Simulation summary

compound & symmetry & theory & energy of mixing ΔE$_{mix}$ (reference states: ScCuO$_{2}$ and GaCuO$_{2}$, both in space group R$\bar{3}$m) [meV per atom] \\
\hline
Cu$_{3}$GaSc$_{2}$O$_{6}$ & C2/m & vdW-DF-C09 & 29.87 \\